Calculated properties

## monoclinic (P21/c) HfO2 with La on 6.25% of the cation sites and Ta on 6.25% of the cation sites, stress-free, one quasi-random Hf28La2Ta2O64 cell
r2SCAN+rVV10 results
remark: not checked against measurements
Hill bulk modulus: 162 GPa
Hill shear modulus: 92 GPa

## Pca2_1 ZrO₂:(Al,Ce) with 6.25% Al and 3.12% Ce on the cation sublattice and 1.56% charge-compensating V_O on the O sublattice, fully relaxed, single Zr₂₉Al₂CeO₆₃ SQS
HSE06 results
remark: not checked against measurements
Hill bulk modulus: 195 GPa
Hill shear modulus: 90 GPa

## tetragonal (P42/nmc) ZrO2 with La on 12.5% of the cation sites and compensating vacancies on 3.12% of the O sites, with the dopants clustered on neighbouring sites, variable-cell relaxation to zero stress, Zr₂₈La₄O₆₂ supercell
r2SCAN+rVV10 results
remark: not checked against measurements; the tetragonal cell is distorted, and is tetragonal only on average; the atoms moved further after the cell was relaxed, which leaves some stress
Hill bulk modulus: 188 GPa
Hill shear modulus: 74 GPa

## Er-substituted m-phase Hf₀.₅Zr₀.₅O₂ (P21/c) with an Er cation fraction of 18.8% and a compensating O-vacancy fraction of 4.69%, fully relaxed, single Hf₁₃Zr₁₃Er₆O₆₁ SQS
r2SCAN+rVV10 results
remark: not checked against measurements
Hill bulk modulus: 179 GPa
Hill shear modulus: 86 GPa

## polar orthorhombic (Pca21) Hf0.5Zr0.5O2 with Er on 6.25% of the cation sites and compensating vacancies on 1.56% of the O sites, stress-free, one quasi-random Hf15Zr15Er2O63 cell
HSE06 results
remark: not checked against measurements
Hill bulk modulus: 209 GPa
Hill shear modulus: 104 GPa

## tetragonal ZrO₂:Lu,Nb (P42/nmc, 12.5% Lu and 12.5% Nb relative to all cations), fully relaxed, single Zr₂₄Lu₄Nb₄O₆₄ SQS
r2SCAN+rVV10 results
remark: not checked against measurements
Hill bulk modulus: 193 GPa
Hill shear modulus: 65 GPa

## Mo-doped monoclinic HfO₂ (P21/c) with 12.5% of cation sites doped and charge-compensating cation vacancies on 6.25% of cation sites, fully relaxed, single Hf₂₆Mo₄O₆₄ SQS
r2SCAN+rVV10 results
remark: not checked against measurements
Hill bulk modulus: 155 GPa
Hill shear modulus: 83 GPa

## Tm-substituted m-phase Hf₀.₅Zr₀.₅O₂ (P21/c) with a Tm cation fraction of 18.8% and a compensating O-vacancy fraction of 4.69%, fully relaxed, single Hf₁₃Zr₁₃Tm₆O₆₁ SQS
r2SCAN+rVV10 results
remark: not checked against measurements
Hill bulk modulus: 178 GPa
Hill shear modulus: 86 GPa